{"formula": "AgBiTe (silver bismuth telluride)", "sg": "C2/m, #12", "case": "compare: mixture", "xc": "RPBE", "volume V from the Hammer–Hansen–Nørskov functional (RPBE) [Å3/atom]": 52.32, "ΔEf (RPBE) [eV per atom]": -0.079}